Calculated properties

Within DFT-r2SCAN, the B atom at the Cu/Ta₂N coincidence interface with Cu(111) parallel to Ta-terminated trigonal Ta₂N(0001) (most energetically favourable site, 1 impurity atom per 0.72 nm², cell matching 13:9, misorientation 13.9°, strain on Ta₂N -1.2%/-1.2%) (remark: an idealized interface, with no sites tried inside the Ta2N) is found to have a smallest B-Cu spacing around the B solute of 2.19 Å, a smallest B-Ta spacing around the B solute of 2.29 Å, a Bader charge on the B solute atom of -0.53 e and an atomic volume of the B solute (Voronoi) of 9.6 Å³.